With DFT (r2SCAN), we obtain for La₂CuZn₇ in P4̄m2, no. 115 a real part ε_1 of the complex permittivity for 633 nm light of -7.4 and an imaginary relative permittivity (2nk) at 633 nm of 14.

Calculations on Sc₂AsP in P4/mmm, no. 123 with DFT (r2SCAN) yield a formation energy from the elements of -1.63 eV/atom.

Calculations on CrFe₅ in Cmmm, no. 65 with DFT (r2SCAN) yield a real part ε_1 of the complex permittivity for 633 nm light of 0.63 and an imaginary relative permittivity (2nk) at 633 nm of 30.

With DFT (r2SCAN), we obtain for Y₂PdAuGa₄ in Amm2, no. 38 a ħω_p of 3.44 eV, a √⟨v_F²⟩ of 5.78 ×10⁵ m/s, a product of resistivity and mean free path of 26.2 ×10⁻¹⁶ Ω m², a smallest principal plasma frequency of 2.77 eV, a largest principal value of ω_p of 3.81 eV and a resistivity–mean free path product along the best axis of 20.7 ×10⁻¹⁶ Ω m².

With DFT (r2SCAN), we obtain for CaYGaGe in Amm2 an elastic constant C44 of 39.1 GPa, an elastic constant C55 of 43.0 GPa and an elastic constant C66 of 62.9 GPa.

Calculations on Ba₂GaAl₄Si₃ in P4̄m2, no. 115 with DFT (r2SCAN) yield a ħω_p of 5.00 eV, a √⟨v_F²⟩ of 8.06 ×10⁵ m/s, a product of resistivity and mean free path of 17.7 ×10⁻¹⁶ Ω m², a smallest principal plasma frequency of 1.54 eV, a largest principal value of ω_p of 6.02 eV and a resistivity–mean free path product along the best axis of 12.5 ×10⁻¹⁶ Ω m².

With DFT (r2SCAN), we obtain for Cs₃U₂O₆(AsO₄) in C2/c, no. 15 a per-atom electron population of the occupied As(4s) states of 0.6, an occupied As 4s band centre relative to the VBM of -8.36 eV, a per-atom electron population of the occupied As(4p) states of 1.2, an occupied As 4p band centre relative to the VBM of -4.83 eV, a per-atom electron population of the occupied O(2p) states of 4.7 and an occupied O 2p band centre relative to the VBM of -2.13 eV.

With DFT (r2SCAN), we obtain for Sc2Te in I4/mmm (remark: metallic, and in good metals electrons carry most of the heat) a Pugh ratio (K/G) of 1.74, a P-wave velocity V_P of 5.00 km/s, a transverse speed of sound of 2.85 km/s, a mean sound speed of 3.17 km/s, a Debye temperature (Θ_D) of 333 K and a minimum lattice contribution to the thermal conductivity of 0.74 W m⁻¹ K⁻¹.

Calculations on Li₅ScPd₆ in Cmmm, no. 65 with DFT (r2SCAN) yield a Bader partial charge averaged over Li sites of 0.85 e, a Bader partial charge averaged over Sc sites of 1.58 e and a Bader partial charge averaged over Pd sites of -0.97 e.

With r2SCAN+rVV10, we obtain for TeSe2 in C2 a band-gap shift per unit pressure of -202 meV/GPa, a calculated dE_g/d ln V of 3.47 eV, a calculated rate of change of the minimum vertical gap with the natural logarithm of volume of 4.13 eV and an inverse volume compressibility of 17.2 GPa.

Calculations on Rb₄CdNp₃O₁₂ in Im3̄m, no. 229 with r2SCAN+U yield a Bader partial charge averaged over Rb sites of 0.85 e, a Bader partial charge averaged over Cd sites of 1.39 e, a Bader partial charge averaged over Np sites of 2.82 e and a Bader partial charge averaged over O sites of -1.11 e.

Calculations on W₅Mo in Cmmm, no. 65 with DFT (r2SCAN) yield a formation energy from the elements of 0.01 eV/atom.

With r2SCAN+U, we obtain for MnIn2F6 in P-1 a Bader volume averaged over Mn sites of 10.2 Å^3, a Bader volume averaged over In sites of 15.9 Å^3 and a Bader volume averaged over F sites of 13.8 Å^3.

With r2SCAN shifted to the HSE06 gap, we obtain for LiCdF₄ in P1̄, no. 2 a RI (long-wavelength limit) of 1.77, a high-frequency dielectric constant of 3.12, a n(589 nm) of 1.95, a long-wavelength birefringence of 0.712, a birefringence at 589 nm of 1.053 and a direct-transition absorption onset at α = 1 × 10⁴ cm⁻¹ of 2.87 eV.

Calculations on Fe₂SbCl₈ in C2/m, no. 12 with r2SCAN+U+rVV10 yield a per-atom electron population of the occupied Fe(3d) states of 6.1, an occupied Fe 3d band centre relative to the VBM of -4.77 eV, a per-atom electron population of the occupied Sb(5s) states of 1.9, an occupied Sb 5s band centre relative to the VBM of -8.08 eV, a per-atom electron population of the occupied Sb(5p) states of 1.9 and a per-atom electron population of the occupied Cl(3p) states of 5.5.

Calculations on ZnVP₂O₇ in P1̄, no. 2 with r2SCAN+U yield a formation energy from the elements of -2.34 eV/atom.

Calculations on Na2CuBr4 in C2/m with r2SCAN+rVV10 shifted to the HSE06 gap yield a refractive index n for 589 nm light polarised at 41° to the c axis of 1.75, an index of refraction along b at a wavelength of 589 nm of 2.05 and a refractive index at 589 nm for light polarized at 42° to a of 2.07.

With DFT (r2SCAN), we obtain for SrHg₂O₂Cl₂ in P2₁/c, no. 14 an elastic constant C44 of 19.9 GPa, an elastic constant C55 of 20.0 GPa, an elastic constant C66 of 25.7 GPa, an elastic constant C15 of -2.0 GPa, an elastic constant C25 of -2.8 GPa and an elastic constant C35 of 0.8 GPa.

Calculations on La₃IrAu in Cmcm, no. 63 with DFT (r2SCAN) yield a DOS at E_F with SOC of 0.89 per eV per atom.

Calculations on NH₄BAsO₄F in Cc, no. 9 with r2SCAN+rVV10 yield a magnitude of the B quadrupole coupling constant of 0.075 MHz, a highest pure quadrupole resonance frequency of boron of 0.043 MHz, an EFG tensor eigenvalue V_zz for As of -9.12 ×10²¹ V/m², an asymmetry parameter η of the As EFG tensor of 0.19, a magnitude of the As quadrupole coupling constant of 68.6 MHz and a highest pure quadrupole resonance frequency of arsenic of 34.5 MHz.

With r2SCAN+U+rVV10, we obtain for Cs₂Mn₃Cl₈ in C2/m, no. 12 a mean atomic volume of 30.1 A^3/atom.

Calculations on HfRu₃Ga₂ in P3̄m1, no. 164 with DFT (r2SCAN) yield an ε_2^inter(0.5 eV) of 56, an ε_2^inter(0.75 eV) of 27, an ε_2^inter(1 eV) of 16, an ε_2^inter(1.25 eV) of 13, an ε_2^inter(1.5 eV) of 13 and an ε_2^inter(2 eV) of 18.

Calculations on CaIrSn₂ in Cmcm, no. 63 with DFT (r2SCAN) yield an ε_2^inter(0.5 eV) of 43, an ε_2^inter(0.75 eV) of 26, an ε_2^inter(1 eV) of 15, an ε_2^inter(1.25 eV) of 18, an ε_2^inter(1.5 eV) of 19 and an ε_2^inter(2 eV) of 15.

Calculations on CuZnSeS in R3m with DFT (r2SCAN) yield a mean atomic volume of 19.8 A^3/atom.

Calculations on A-type dipraseodymium trioxide with DFT (r2SCAN) yield a Bader volume averaged over Pr sites of 17.6 Å^3 and a Bader volume averaged over O sites of 14.9 Å^3.

Calculations on Ba2Rh3Ir2B4 in Fmmm with DFT (r2SCAN) yield a K_0 of 158 GPa.

Calculations on Na₃Y₂PuS₆ in C2/m, no. 12 with hybrid DFT (HSE06) yield a calculated direct band gap of 2.77 eV.

With DFT (r2SCAN), we obtain for CaScPt₂Ga₂ in P3̄m1, no. 164 a per-atom electron population of the occupied Ga(4p) states of 2.5 and a barycentre of the filled part of the Ga 4p band referenced to the Fermi energy of -2.75 eV.

Calculations on RbAg₃S₂ in C2/m, no. 12 with DFT (r2SCAN) yield an elastic constant C44 of 15.6 GPa, an elastic constant C55 of 11.7 GPa, an elastic constant C66 of 10.0 GPa, an elastic constant C15 of -1.7 GPa, an elastic constant C25 of 3.9 GPa and an elastic constant C35 of 2.9 GPa.

Calculations on Y₂Mg₆Zr in P6/mmm, no. 191 with DFT (r2SCAN) yield a saturation magnetization of 0.023 T and a spin polarization ratio at the Fermi level of -8 %.

Calculations on CuPdP₂O₇ in C2/c, no. 15 with r2SCAN+U yield a per-atom electron population of the occupied Cu(3d) states of 9.2, an occupied Cu 3d band centre relative to the VBM of -4.07 eV, a per-atom electron population of the occupied Pd(4d) states of 8.6, an occupied Pd 4d band centre relative to the VBM of -1.36 eV, a per-atom electron population of the occupied P(3p) states of 1.1 and an occupied P 3p band centre relative to the VBM of -6.60 eV.

With GW (G0W0@r2SCAN), we obtain for Na₄IrO₄ in I4/m, no. 87 a calculated direct band gap of 2.79 eV, a Z factor at the valence band edge of 0.72 and a Z_CBM of 0.72.